First-principles data

Crystal & Symmetry & System & expt. & Functional & Remark & Result \\
\hline
Sb2STe2 & - & Sb-site Si (Si(Sb)) (5-fold site) in a sheet, 1 in every 12 substituted & - & MACE-MPA-0 (machine-learned potential) & - & energy of substitution 0.55 eV \\
Mn2SSe & P3m1 & (11-20) surface, 6.0 Å film & - & vdW-DF2 & not the ground state & work function φ 5.18 eV \\
Zr2Zn(100) surface & I4/mmm & 4.9 Å thick & - & DFT-PBE & - & work function φ 3.46 eV \\
delta-TiH2 & Fm-3m & - & formation enthalpy = -144 kJ/mol (cubic, 298 K) & DFT-r2SCAN & - & ΔEf -0.55 eV/atom \\
PbSnSTe & R3m & - & - & DFT-PBEsol & without LO-TO splitting & ω_max(Γ) 162 cm^-1 \\
B2 FeCo & Pm-3m & - & saturation moment per atom = 2.35 μB (CsCl type (B2), atomically ordered) & DFT-PBE & - & magnetic moment per atom 2.25 Bohr magnetons per atom \\
ZnSiO3(100) surface & C2/m & 17.6 Å thick & - & DFT-r2SCAN & - & EA 4.56 eV \\
hexagonal MoTe2 & - & two-dimensional (2D) nanosheet, 3L & MoTe2 (P63/mmc): ionisation energy = 4.9 eV ((0001) face, photoemission) & DFT-r2SCAN & - & E_vac − E_VBM 4.91 eV \\